Computed values

vacant O site near the boundary between non-crystalline Al₂O₃ and non-crystalline SiO₂, 0.6 Å into the amorphous Al2O3 from interface 1; HISS (remark: one site in one model; a metastable level in HSE06; the same calculation in HSE06 missed its lab check); +1/0 CTL referenced to the VBM of amorphous Al₂O₃: 2.73 eV
aqueous cleavage of the Si-N bond of Si(NHSiH3)2F-NHSiH3 (a cluster model of silicon nitride) by NH2OH (by its O), 3 further explicit waters, etchant at 1 mol/L, associative path; ωB97M-V/C-PCM//B3LYP-D4 (remark: this method missed its lab check); Gibbs free energy of association of the separated reactants into the reactant complex at 25 °C: 34.3 kJ mol⁻¹; first transition-state free energy referenced to the reactants at infinite separation (silicon–oxygen bond formation, 25 °C): 59.2 kJ mol⁻¹; ΔG for forming the first intermediate, an adduct, from the separate reactants at 25 °C: 31.2 kJ mol⁻¹; relative free energy of the second transition structure (H transfer) at 25 °C, with the sum of the isolated reactants set to zero: 75.1 kJ mol⁻¹; ΔG(IM2) relative to isolated reactants (adduct, T = 25 °C): 43.5 kJ mol⁻¹; Gibbs energy ΔG at 25 °C of the third intermediate (an adduct) referenced to infinitely separated reactants: 31.1 kJ mol⁻¹